Simulation summary

rev-vdW-DF2 gives CH3CH(CH2)CH3 on Al/Co-terminated CoAl(110) a shortest bond from adsorbate C to surface Co of 2.17 Å, a shortest bond from adsorbate C to surface Al of 2.23 Å and a longest C-C bond length within the adsorbate of 1.56 Å.

rev-vdW-DF2 gives AlMe3 adsorbed on bare CoSi2(111), ending in a Si-Co-Si trilayer (molecularly adsorbed at 0.91 per nm²) (remark: at best metastable, as a reacted form is lower in r2SCAN+rVV10) a shortest bond from adsorbate C to surface Co of 2.16 Å.

rev-vdW-DF2 predicts that CH3CN adsorbed on Co/Si-terminated CoSi(100) has a shortest bond from adsorbate C to surface Co of 1.88 Å, a shortest bond from adsorbate N to surface Si of 1.85 Å, a shortest bond from adsorbate N to surface Co of 2.05 Å, a C-H bond length within the adsorbate of 1.10 Å, a C-C bond length within the adsorbate of 1.47 Å and a C-N bond length within the adsorbate of 1.25 Å.

rev-vdW-DF2 gives C2H2 adsorbed on Co(0001) a shortest bond from adsorbate C to surface Co of 1.99 Å, a C-H bond length within the adsorbate of 1.10 Å and a C-C bond length within the adsorbate of 1.40 Å.